DFT results

r2SCAN+rVV10 run on clean (0001)-oriented α-Al₂O₃ surface, surface Al atom (bonded to 3 O, and to Cl of the adsorbate; 0.4 Å above the adsorbate-free surface's top heavy atom; one of 3 alike) beside intact adsorbed AlCl3, coverage 0.73 × 10¹⁴ cm⁻² finished: shortest bond length Al-O = 1.70 Å, longest bond length Al-O = 1.81 Å, bond length Al-Cl (to the adsorbate) = 2.25 Å